Computed values

Task: estimate the DFT (r2SCAN) result for an In atom (bonded to 6 O; 3.34 Å from the defect) at interstitial H (charge -1; as H on metal; nearest metals In at 1.9 Å, In at 1.9 Å, Ga at 2.3 Å, In at 3.2 Å and Ga at 3.3 Å) in a-InGaO (In:Ga = 2:1) (remark: such values missed their lab check, which had only other elements; a learned potential made the glass; usually not the lowest form at this charge).
Answer: ¹¹⁵In quadrupole coupling C_Q (eQV_zz/h) 169 MHz and asymmetry ηQ of the quadrupole coupling tensor 0.41

Q: What does HSE06 on r²SCAN geometries give for an In atom (bonded to 6 O; 3.64 Å from the defect) at an O vacancy holding one H (charge -1; as H on metal; the missing O was bonded to 1 In and 2 Ga; nearest metals Ga at 1.7 Å, Ga at 1.8 Å, In at 2.4 Å, Zn at 2.8 Å and Zn at 3.2 Å) in amorphous InGaZnO4 (remark: such values missed their lab check, which had only other elements; a learned potential made the glass; metals trap two of the electrons, and in HSE06 such forms are almost never as stable as charge +1)?
A: The ¹¹⁵In quadrupole coupling C_Q (eQV_zz/h) is -142 MHz.

Task: estimate the LAK on r²SCAN geometries result for an In atom (bonded to 6 O at 2.07 to 2.40 Å) in amorphous mixed oxide of indium, gallium and zinc in the atomic proportions 3:1:1 (no defects, quench #8) (remark: such values missed their lab check, which had only other elements; a learned potential made the glass).
Answer: ¹¹⁵In quadrupole coupling C_Q (eQV_zz/h) 129 MHz

Task: estimate the LAK on r²SCAN geometries result for an In atom (bonded to 6 O; 2.94 Å from the defect) at interstitial H (charge -1; as H on metal; nearest metals In at 1.8 Å, Zn at 1.9 Å, In at 2.8 Å, Zn at 2.9 Å and In at 2.9 Å) in a-InZnO (In:Zn = 5:1) (remark: such values missed their lab check, which had only other elements; a learned potential made the glass; usually not the lowest form at this charge).
Answer: ¹¹⁵In quadrupole coupling C_Q (eQV_zz/h) 200 MHz

Task: estimate the r²SCAN with semicore states result for an In atom (bonded to 5 O at 2.04 to 2.25 Å) in a-InGaO (In:Ga = 1:2) (no defects, quench #6) (remark: such values missed their lab check, which had only other elements; a learned potential made the glass).
Answer: ¹¹⁵In quadrupole coupling C_Q (eQV_zz/h) -250 MHz

Task: estimate the LAK on r²SCAN geometries result for an In atom (bonded to 6 O; 2.99 Å from the defect) at interstitial H (charge +1; as a hydroxyl; nearest metals In at 2.6 Å, In at 2.7 Å, In at 2.8 Å, In at 2.9 Å and In at 3.0 Å) in a-InZnO (In:Zn = 2:1) (remark: such values missed their lab check, which had only other elements; a learned potential made the glass).
Answer: ¹¹⁵In quadrupole coupling C_Q (eQV_zz/h) 196 MHz

Q: What does LAK on r²SCAN geometries give for an In atom (bonded to 5 O; 3.25 Å from the defect) at interstitial H (charge +1; as a hydroxyl; nearest metals Ga at 2.5 Å, Zn at 2.6 Å, In at 3.0 Å, Zn at 3.0 Å and Zn at 3.1 Å) in amorphous mixed oxide of indium, gallium and zinc in the atomic proportions 1:3:6 (remark: such values missed their lab check, which had only other elements; a learned potential made the glass)?
A: The ¹¹⁵In quadrupole coupling C_Q (eQV_zz/h) is 149 MHz.

Task: estimate the DFT (r2SCAN) result for an In atom (bonded to 6 O; 2.60 Å from the defect) at interstitial H (charge +1; as a hydroxyl; nearest metals In at 2.5 Å, In at 2.6 Å, In at 2.6 Å, In at 2.7 Å and Ga at 2.8 Å) in amorphous In-Ga-Zn oxide (In:Ga:Zn = 4:1:1) (remark: such values missed their lab check, which had only other elements; a learned potential made the glass).
Answer: ¹¹⁵In quadrupole coupling C_Q (eQV_zz/h) -70 MHz and asymmetry ηQ of the quadrupole coupling tensor 0.47

Q: What does LAK on r²SCAN geometries give for an In atom (bonded to 5 O at 2.07 to 2.19 Å) in amorphous In-Ga-Zn oxide (In:Ga:Zn = 1:2:1) (defect-free, quenched sample 7) (remark: such values missed their lab check, which had only other elements; a learned potential made the glass; the sign means little, as η is near 1)?
A: The ¹¹⁵In quadrupole coupling C_Q (eQV_zz/h) is -261 MHz.

Task: estimate the LAK on r²SCAN geometries result for an In atom (bonded to 6 O at 2.05 to 2.43 Å) (the higher in coupling of 2 such) in a-InGaO (In:Ga = 1:1) (no defects, quench #7) (remark: such values missed their lab check, which had only other elements; a learned potential made the glass).
Answer: ¹¹⁵In quadrupole coupling C_Q (eQV_zz/h) -200 MHz

Task: estimate the DFT (r2SCAN) result for an In atom (bonded to 5 O; 2.81 Å from the defect) at interstitial H (charge -1; as a hydroxyl; nearest metals Zn at 2.6 Å, In at 2.8 Å, Ga at 2.8 Å, In at 2.8 Å and Zn at 2.9 Å) in amorphous mixed oxide of indium, gallium and zinc in the atomic proportions 3:1:2 (remark: such values missed their lab check, which had only other elements; a learned potential made the glass; it may ionize in a larger cell; metals trap two of the electrons, and in HSE06 such forms are almost never as stable as charge +1).
Answer: ¹¹⁵In quadrupole coupling C_Q (eQV_zz/h) 127 MHz and asymmetry ηQ of the quadrupole coupling tensor 0.56

Task: estimate the LAK on r²SCAN geometries result for an In atom (bonded to 5 O; 3.85 Å from the defect) at interstitial H (charge -1; as H on metal; nearest metals Zn at 1.8 Å, In at 1.8 Å, In at 2.7 Å, Zn at 3.3 Å and Zn at 3.3 Å) in amorphous mixed oxide of indium, gallium and zinc in the atomic proportions 3:2:1 (remark: such values missed their lab check, which had only other elements; a learned potential made the glass; usually not the lowest form at this charge).
Answer: ¹¹⁵In quadrupole coupling C_Q (eQV_zz/h) 235 MHz